Calculated properties

The (110) surface of AgPS3 [C2/m] (11.3 Å film) was studied in HSE06@PBE, where its IP equals 6.5 eV.
The (100) surface of Ga2NP [Pmn21] (7.0 Å film) was studied in PBE, where its IP equals 5.5 eV.
an α-cristobalite silicon(IV) oxide(100) slab [P41212, No. 92] (5.1 Å film) was studied in PBE+D3, where its IP equals 8.5 eV. Measurements on SiO2 (amorphous) find an ionisation energy of 9.4 eV.
Within r²SCAN, an antifluorite dipotassium hexabromoplatinate(111) slab (6.1 Å film) is found to have an IP of 6.6 eV.